When the etch step (*Ge)SiF3 → *GeF + SiF2(g) (SiF2 leaving) on Ge(111) with a monolayer of H (one on each outermost Ge atom) (cell area 1.25 nm²) is calculated with r2SCAN+rVV10, the equilibrium length of the product's new Ge-F bond is 1.77 Å.